Calculated properties

crystal & system & method & remark & isotropic ¹⁸⁹Os hyperfine coupling a [MHz] \\
\hline
rutile titania & Os$_\text{Ti}$, charge +3, spin 1/2, about D2h symmetry, nucleus: Os with 6 O at 1.84 to 1.88 Å, part of the defect and with the most spin & HSE06 hybrid DFT & transition-metal guests' couplings missed their lab check; much of the isotropic part may be the PAW potential's error; the PAW potential made test molecules' isotropic parts too large; the orbital term is left out, and may be large; the isotropic part lacks core polarization; in a test radical the isotropic part was over 25% off the all-electron value & -321 \\